Computed values

formula & system & functional & remark & log10 of the net rate per site in s⁻¹, ignoring competing reactions (150 °C) & log10 of the net rate per site in s⁻¹, ignoring competing reactions (250 °C) & log10 of the net rate per site in s⁻¹, ignoring competing reactions (350 °C) \\
\hline
amorphous SiO$_2$ with 4.1 OH/nm² & reaction [CO2]H* + RuO4 → [CO2]ORuO2(OH)* at a full inhibitor layer of HCOOH (bound by HCOOH + OH* → CHO2* + H2O; 4.1 per nm²), less one molecule per cell,, A = 1.45 nm², P = 10 Pa & transition-state theory on r2SCAN+rVV10 & not checked against measurements; one patch of a glass that a learned potential made; the reference layer relaxed to a lower form; the slab has a lower form; with estimated vibrations & -1.5 & -1.2 & -0.9 \\